{"compound": "monoclinic TlLiZn3O4", "space_group": "Cm", "system": "on the lattice of TlLiCd3O4", "method": "DFT (PBEsol)", "remark": "without LO-TO splitting", "maximum zone-center phonon frequency (no LO-TO splitting) [cm-1]": 482}
{"compound": "hexagonal AgCuAl", "space_group": "P-6m2", "method": "r²SCAN+D3(BJ)", "DOS near EF (about ±0.2 eV) [states/eV per atom]": 0.176, "average Fermi velocity [10⁵ m/s]": 12.60}